* Zn2SSe [P-4m2, no. 115]: DFT-PBE (remark: doubtful: it includes the strain energy of another functional's geometry) ΔE_f -0.7 eV atom⁻¹
* Y2ScAlO6 (yttrium scandium aluminum oxide) [P4/mmm, no. 123], at 10 GPa: DFT-PBEsol V/N 11 A^3/atom